Calculated properties

Calculations on Ga migration by the interstitial mechanism in 4H-SiC (P63mc) (path: the lowest for long-range travel within one plane, charge +1) with HSE06 (remark: a rival form or path lies close; not checked against measurements) yield a lowest eigenvalue of the saddle-point elastic dipole tensor relative to the orientation-averaged ground state (positive for lattice expansion) of -1.3 eV, a second-largest eigenvalue of the migration dipole tensor P_sad − ⟨P_gs⟩, ground state averaged over its orientations, positive sign for dilation of 1.7 eV and a highest principal value of the activation elastic dipole tensor (saddle point minus orientation-averaged ground state, positive for expansion) of 7.8 eV.